Simulation summary

FeMoV$_{2}$ in No. 51 by DFT (r2SCAN) (remark: doubtful) -> average volume per atom 13.5 Å^3/atom
MoCo2Al in Fm-3m by EAM (force field) -> average volume per atom 13.7 Å^3/atom
In$_{2}$ScS$_{4}$ in No. 12 by rev-vdW-DF2 -> average volume per atom 24.2 Å^3/atom
Si$_{3}$Ge$_{2}$C in No. 36 by PET-MAD-S 1.6 (machine-learned potential) -> average volume per atom 16.7 Å^3/atom
Sr4CaZn in P4/mmm by PET-MAD-S 1.6 (machine-learned potential) -> average volume per atom 44.4 Å^3/atom
AuAsTe in C2/m by DFT-PBEsol -> average volume per atom 23.7 Å^3/atom
Ti4MoNi in P4/mmm by HSEsol -> average volume per atom 14.8 Å^3/atom
ReAgKBr$_{5}$Cl in No. 1 by hybrid DFT (HSE06) -> average volume per atom 33.8 Å^3/atom
Cd2Al8As7PS2 in Pm by DFT-PBEsol -> average volume per atom 22.9 Å^3/atom
Ir$_{5}$Ru$_{4}$ in No. 139 by r2SCAN+SOC -> average volume per atom 13.9 Å^3/atom
Ag$_{2}$ClBr in No. 42 by MACE-MPA-0 (machine-learned potential) -> average volume per atom 33.5 Å^3/atom
IrScY in No. 189 by r2SCAN+SOC -> average volume per atom 21.7 Å^3/atom
Bi$_{2}$CuRb$_{5}$ in No. 166 by DFT-PBEsol -> average volume per atom 40.7 Å^3/atom
AlMn$_{3}$ in No. 221 by PET-OMat-S (machine-learned potential) -> average volume per atom 12.1 Å^3/atom
Al$_{8}$AuCu$_{3}$Ca in No. 12 by DFT-PBEsol -> average volume per atom 15.6 Å^3/atom
Bi$_{2}$RhCa in No. 129 by DFT-PBEsol -> average volume per atom 24.6 Å^3/atom